First-principles data

Crystal; Symmetry; System; Theory; Remark; Result
hexagonal AlN; No. 186; beryllium replacing aluminum at the prismatic stacking fault on the (11-20) plane, R = 1/2[1-101], q = -1; HSE06 on r2SCAN geometries; not checked against measurements; segregation energy at the site closest to the fault plane (negative = bound) -0.151 eV
hexagonal SiC; No. 186; Sb_Si substitutional defect at a (0001) double Shockley SF (DSSF) with (6,2) stacking, 4H, Zhdanov sequence towards the Si face, q = +1; PBEsol on rescaled r2SCAN geometries (VASP); "not checked against measurements; uncertain by about 0.01 eV from the potential step across the fault"; "segregation energy (on the site nearest the fault plane, negative if bound, from the bulk's hexagonal site, from the side of the polar fault on which the guest's energy is lower) 0.115 eV; segregation energy (on the lowest site near the fault, negative if bound, from the bulk's hexagonal site, from the side of the polar fault on which the guest's energy is lower) 0.050 eV"
C_Ta in TaSi2(10-12) (Si-terminated, site depth 1.2 Å); -; C moves off-site on relaxation; BEEF-vdW on rescaled rev-vdW-DF2 geometries; "the same calculation in rev-vdW-DF2 missed its lab check on pure metals; metastable, as the impurity lies lower away from the site; reference state: a host atom moved far off its site; reference state: metastable, as the impurity lies lower away from the site"; energy of segregation from the corresponding site 4.2 Å deep to this site (negative if favorable) -1.95 eV
Al incorporated at one Si lattice site in the surface plane of CoSi(100) with mixed Co–Si termination; -; -; rev-vdW-DF2; this method missed its lab check on pure metals; energy of segregation from the corresponding site 4.4 Å deep to this site (negative if favorable) 0.12 eV
hexagonal Ru; No. 194; Mg substituting for Ru at the (10-12) coherent twin boundary; PBEsol on r2SCAN geometries; "not checked against measurements; the reference site may not be converged"; "segregation energy E_seg at the fault-plane site with the smaller atomic volume, negative if segregation is favourable -0.171 eV; segregation energy at the lowest-energy site near the fault (negative = bound) -0.497 eV"
cubic Ta; No. 229; Sn substituting for Ta at the (112) coherent twin boundary, after in-plane rigid-body translation from the ideal configuration; PBEsol on r2SCAN geometries; not checked against measurements; segregation energy at the site closest to the fault plane (negative = bound) -0.087 eV
cubic Cu; No. 225; Li substituting for Cu at the (111) coherent twin boundary; RPBE on r2SCAN geometries; not checked against measurements; segregation energy at the site closest to the fault plane (negative = bound) -0.012 eV
cubic Ge; No. 227; interstitial lithium at a coherent (111) twin boundary, charge state +1; HSE06 on r2SCAN geometries (VASP); "not checked against measurements; the reference site may not be converged"; defect–fault interaction energy at the energetically preferred fault site, negative if attractive -0.085 eV